Experimentally, the (111) surface of Au (Fm-3m) has a work function of 5.3 eV (single crystal, (111) face). With GGA-PBEsol, we obtain for an Au(111) slab (t$_{film}$ = 12.0 Å) an electron work function of 5.3 eV.